First-principles data

C12H16N3O2 (space group C2/c); r²SCAN+rVV10; mean atomic volume: 8.5 Å^3/atom
monoclinic Tl$_2$AuF$_8$ (space group C2/m); r2SCAN; mean atomic volume: 14.2 Å^3/atom
monoclinic Sc$_2$HfTi$_3$N$_6$ (space group C2/m); r2SCAN; mean atomic volume: 10.4 Å^3/atom
Mn2Fe3Zn (space group P4/mmm); r2SCAN; mean atomic volume: 12.8 Å^3/atom
Y2Cu (space group C2/m); r2SCAN; mean atomic volume: 25.6 Å^3/atom
K3Se6Tb2Tm (space group C2/m); r²SCAN+rVV10; mean atomic volume: 28.3 Å^3/atom
rhombohedral LaLuO$_3$ (space group R-3); r2SCAN; mean atomic volume: 15.5 Å^3/atom
orthorhombic TaNb$_6$Sb (space group Amm2); r2SCAN; mean atomic volume: 18.3 Å^3/atom
tetragonal Hf$_2$VFe$_5$B$_2$ (space group P4/mbm); r2SCAN; mean atomic volume: 11.2 Å^3/atom
tetragonal CuMgZn$_2$S$_4$ (space group I-42m); r2SCAN; mean atomic volume: 19.8 Å^3/atom
trigonal CmH$_2$Cl (space group P-3m1); r²SCAN+rVV10; mean atomic volume: 15.3 Å^3/atom
tetragonal MnAu$_6$Sn (space group P4/mmm); r2SCAN; mean atomic volume: 18.1 Å^3/atom
rhombohedral Sm$_6$IO$_{12}$ (space group R-3); r2SCAN; mean atomic volume: 14.8 Å^3/atom
Cs2SrPbCl6 (space group Fm-3m); r²SCAN+rVV10; mean atomic volume: 35.8 Å^3/atom
rhombohedral Hf$_2$MoMn$_3$ (space group R-3m); r2SCAN; mean atomic volume: 15.6 Å^3/atom
CuF2·2H2O (space group C2/m); r²SCAN+U+rVV10; mean atomic volume: 8.0 Å^3/atom